First-principles data

Crystal & Symmetry & Case & Theory & Surface energy [J/m2] \\
\hline
HgGeSe & P21/m & (001) surface & r²SCAN+rVV10 & 0.33 \\
LuInO3 & P63cm, hexagonal & (11-20) surface & DFT (r2SCAN) & 1.04 \\
Y4Te2Se & R-3m, rhombohedral & (02-27) surface & DFT (r2SCAN) & 0.98 \\
La3BeAlS7 & P63 & (11-21) surface & DFT (r2SCAN) & 0.60 \\